{"formula": "Na₃OBr", "sg": "Pm3̄m", "case": "point defect S_Br, 14.3% S doping", "xc": "GGA-PBEsol", "total spin moment ms of the cell [Bohr magnetons]": 1, "largest local spin magnetic moment μ_spin [Bohr magnetons]": 0.220}
{"formula": "ScGa₂AlO₆", "sg": "R3", "case": "point defect Cd_Ga (site 2 of 2), 1 out of 8", "xc": "r²SCAN", "remark": "doubtful", "total spin moment ms of the cell [Bohr magnetons]": 1}